{"compound": "a-In-Ga-O (cation ratio In:Ga = 1:1)", "system": "In atom (bonded to 4 O; to 5 O without the defect; 2.47 Å from the defect) at an O vacancy (charge +2; the missing O was bonded to 1 In and 2 Ga; nearest metals Ga at 2.2 Å, Ga at 2.3 Å, In at 2.5 Å, Ga at 2.8 Å and Ga at 3.6 Å)", "method": "DFT (r2SCAN)", "remark": "such values missed their lab check, which had only other elements; a learned potential made the glass", "quadrupole coupling C_Q of ¹¹⁵In [MHz]": -145, "field-gradient asymmetry η": 0.54}
{"compound": "a-InGaZnO4 (low density, 5.24 g/cc)", "system": "In atom (with a share of the trapped electrons; neighbours O at 2.12, 2.12, 2.16 and 2.50 Å; nearest metal Zn at 2.69 Å; 1.7 Å from the defect) at an O vacancy with one H 2.5 Å away (charge -1; as H on metal; the missing O was bonded to 2 In and 2 Zn; the metals nearest to the vacant site are In at 1.7 Å, Zn at 1.8 Å, In at 2.1 Å, Zn at 2.3 Å and Ga at 3.4 Å)", "method": "DFT (r2SCAN)", "remark": "such values missed their lab check, which had only other elements; a learned potential made the glass; it may ionize in a larger cell; metals trap two of the electrons, and in HSE06 such forms are almost never as stable as charge +1", "quadrupole coupling C_Q of ¹¹⁵In [MHz]": -312, "field-gradient asymmetry η": 0.54}
{"compound": "a-In-Ga-O (cation ratio In:Ga = 3:1)", "system": "In atom (neighbours O at 2.11, 2.14, 2.27, 2.28 and 2.37 Å; H at 1.84 Å; nearest metal Ga at 3.30 Å; 1.84 Å from the defect) at interstitial H (charge -1; as H on metal; nearest metals In at 1.8 Å, In at 2.1 Å, In at 2.8 Å, In at 2.9 Å and In at 3.5 Å)", "method": "HSE06 on r2SCAN geometries", "remark": "such values missed their lab check, which had only other elements; a learned potential made the glass; usually not the lowest form at this charge; the sign means little, as η is near 1", "quadrupole coupling C_Q of ¹¹⁵In [MHz]": 251, "field-gradient asymmetry η": 0.87}
{"compound": "amorphous indium gallium zinc oxide with an atomic ratio of In:Ga:Zn = 3:1:1", "system": "In atom (bonded to 5 O; 3.85 Å from the defect) at an O vacancy holding one H (charge -1; as H on metal; the missing O was bonded to 2 In, 1 Ga and 1 Zn; nearest metals Zn at 2.0 Å, Ga at 2.1 Å, In at 2.3 Å, In at 2.5 Å and In at 3.2 Å)", "method": "DFT (r2SCAN)", "remark": "such values missed their lab check, which had only other elements; a learned potential made the glass; it may ionize in a larger cell; metals trap two of the electrons, and in HSE06 such forms are almost never as stable as charge +1", "quadrupole coupling C_Q of ¹¹⁵In [MHz]": -311, "field-gradient asymmetry η": 0.28}
{"compound": "a-In-Zn-O (cation ratio In:Zn = 5:1)", "system": "In atom (bonded to 6 O at 2.17 to 2.49 Å), melt-quench model no. 3, without defects", "method": "r2SCAN with semicore states", "remark": "such values missed their lab check, which had only other elements; a learned potential made the glass", "quadrupole coupling C_Q of ¹¹⁵In [MHz]": 225}
{"compound": "amorphous In2O3", "system": "In atom (bonded to 5 O; 2.98 Å from the defect) at interstitial H (charge -1; as a hydroxyl; nearest metals In at 2.6 Å, In at 2.7 Å, In at 2.8 Å, In at 2.8 Å and In at 2.9 Å)", "method": "LAK on r2SCAN geometries", "remark": "such values missed their lab check, which had only other elements; a learned potential made the glass; metals trap two of the electrons, and in HSE06 such forms are almost never as stable as charge +1; includes a lasting rearrangement of the glass", "quadrupole coupling C_Q of ¹¹⁵In [MHz]": -142}
{"compound": "amorphous In-Ga-Zn oxide (In:Ga:Zn = 10:1:1)", "system": "In atom (bonded to 6 O; 3.75 Å from the defect) at interstitial H (charge -1; as a hydroxyl; nearest metals In at 2.4 Å, In at 2.7 Å, In at 2.8 Å, Ga at 2.9 Å and In at 3.4 Å)", "method": "LAK on r2SCAN geometries", "remark": "such values missed their lab check, which had only other elements; a learned potential made the glass; the structure isn't a minimum in HSE06; it may ionize in a larger cell; metals trap two of the electrons, and in HSE06 such forms are almost never as stable as charge +1; includes a lasting rearrangement of the glass", "quadrupole coupling C_Q of ¹¹⁵In [MHz]": 153}
{"compound": "amorphous In-Ga oxide (In:Ga = 1:2)", "system": "In atom (bonded to 4 O and 1 H; to 5 O without the defect; 1.96 Å from the defect) at an O vacancy holding one H (charge +1; as H on metal; the missing O was bonded to 1 In and 2 Ga; nearest metals Ga at 1.9 Å, In at 2.2 Å, Ga at 2.3 Å, Ga at 3.1 Å and Ga at 3.7 Å)", "method": "DFT (r2SCAN)", "remark": "such values missed their lab check, which had only other elements; a learned potential made the glass", "quadrupole coupling C_Q of ¹¹⁵In [MHz]": 335, "field-gradient asymmetry η": 0.35}
{"compound": "amorphous In-Ga-Zn oxide (In:Ga:Zn = 2:1:1)", "system": "In atom (bonded to 5 O at 2.05 to 2.36 Å), defect-free, quenched sample 8", "method": "LAK on r2SCAN geometries", "remark": "such values missed their lab check, which had only other elements; a learned potential made the glass", "quadrupole coupling C_Q of ¹¹⁵In [MHz]": 183}
{"compound": "amorphous In-Ga-Zn oxide (In:Ga:Zn = 4:1:1)", "system": "In atom (bonded to 5 O; 3.40 Å from the defect) at interstitial H (charge +1; as a hydroxyl; nearest metals Zn at 2.5 Å, In at 2.6 Å, In at 2.6 Å, In at 3.3 Å and Zn at 3.4 Å)", "method": "DFT (r2SCAN)", "remark": "such values missed their lab check, which had only other elements; a learned potential made the glass", "quadrupole coupling C_Q of ¹¹⁵In [MHz]": -201, "field-gradient asymmetry η": 0.74}
{"compound": "amorphous indium gallium zinc oxide with an atomic ratio of In:Ga:Zn = 3:1:2", "system": "In atom (bonded to 6 O; 3.92 Å from the defect) at an O vacancy holding two H (charge 0; as two H on metals; the missing O was bonded to 2 In, 1 Ga and 1 Zn; nearest metals In at 2.0 Å, In at 2.2 Å, Ga at 2.3 Å, Zn at 2.8 Å and Ga at 3.3 Å)", "method": "DFT (r2SCAN)", "remark": "such values missed their lab check, which had only other elements; a learned potential made the glass; includes a lasting rearrangement of the glass", "quadrupole coupling C_Q of ¹¹⁵In [MHz]": 257, "field-gradient asymmetry η": 0.62}
{"compound": "amorphous In-Zn oxide (In:Zn = 1:2)", "system": "In atom (bonded to 5 O; 3.58 Å from the defect) at an O vacancy holding one H (charge -1; as H on metal; the missing O was bonded to 1 In and 3 Zn; nearest metals Zn at 1.9 Å, Zn at 2.1 Å, In at 2.3 Å, Zn at 2.4 Å and Zn at 2.8 Å)", "method": "DFT (r2SCAN)", "remark": "such values missed their lab check, which had only other elements; a learned potential made the glass; it may ionize in a larger cell; metals trap two of the electrons, and in HSE06 such forms are almost never as stable as charge +1; the sign means little, as η is near 1", "quadrupole coupling C_Q of ¹¹⁵In [MHz]": -165, "field-gradient asymmetry η": 0.99}